* V<sub>3</sub>O<sub>4</sub> [P-1]: r²SCAN+U magnetic moment per atom 0.00 Bohr magnetons per atom
* Al<sub>3</sub>B<sub>2</sub> [P3]: r²SCAN magnetic moment per atom 0.00 Bohr magnetons per atom
* Sr<sub>2</sub>HgPb [Fm-3m]: r²SCAN+rVV10 magnetic moment per atom 0.00 Bohr magnetons per atom
* MnFeCo<sub>2</sub> [Pmm2]: OFR2 magnetic moment per atom 0.00 Bohr magnetons per atom
* NiCu4P2 [Cmcm]: r²SCAN+rVV10 magnetic moment per atom 0.00 Bohr magnetons per atom
* platinum(IV) selenide [R-3m]: r²SCAN+rVV10 magnetic moment per atom 0.00 Bohr magnetons per atom
* Fe<sub>2</sub>AuAs [Cm]: r²SCAN+rVV10 (remark: the magnetic order is undecided) magnetic moment per atom 1.09 Bohr magnetons per atom
* BaTi<sub>2</sub>O<sub>4</sub> [P2/c]: r²SCAN+U magnetic moment per atom 0.00 Bohr magnetons per atom
* Sr<sub>2</sub>Zn<sub>2</sub>SiN<sub>4</sub> [P-1]: r²SCAN magnetic moment per atom 0.00 Bohr magnetons per atom
* LiCu<sub>2</sub>AsO<sub>4</sub> [I-42m]: r²SCAN+U+rVV10 magnetic moment per atom 0.00 Bohr magnetons per atom
* MoS [Pnma]: r²SCAN+rVV10 magnetic moment per atom 0.00 Bohr magnetons per atom
* SrPtS<sub>3</sub> [Pnma]: r²SCAN magnetic moment per atom 0.00 Bohr magnetons per atom